When POBr3 (Pmn21) is calculated with MVS (remark: doubtful), the hole eff. mass (directional harmonic avg.) is 2.420 m_0.